zincblende MgSe, magnesium-site erbium (Er_Mg), substitution level 1/27 by r2SCAN => calculated gap between filled and empty levels 0.000 eV
SrW4O12 (Im-3m), neutral O interstitial, 34-atom cell, from the pure elements by LDA (remark: doubtful: it includes the strain energy of another functional's geometry) => formation energy 3.93 eV
In3GaAs4 (P-4m2), Zn substituting for In (site 3 of 3), 1 in 12 by PBEsol (remark: doubtful) => net spin moment of the cell 0.430 μB, largest spin moment on one atom 0.047 μB
MnTa4 (I4/m, No. 87), (110)-oriented surface, 5.1 Å thin film by r²SCAN+rVV10 => density of states within about 0.2 eV of the Fermi level 1.046 states/eV per atom
SrPtPoO6 (P312), neutral Ar interstitial, 27-atom cell, from the pure elements by BEEF-vdW => formation energy 2.66 eV
AgZnVO4 (I-4), (100) surface, 10.1 Å film by HSE06 => mean distance to the nearest neighbour 1.806 Å, distance between the film's outermost nuclei 9.973 Å, shortest distance between two atoms 1.630 Å
Ga2CoMg (P21/c, No. 14), (010)-oriented surface, 10.7 Å thin film by HSE06 => work function 4.49 eV
SnPb4Te5 (I4/mmm, No. 139), (110)-oriented surface, 9.6 Å thin film by PBEsol => calculated smallest direct gap 0.619 eV; vs experimental value: Pb0.8Sn0.2Te (alloy, Fm-3m): band gap 0.21 eV (300 K, p-type, near-surface region, from extrapolation of capacitance curve, electrolyte capacitance-voltage)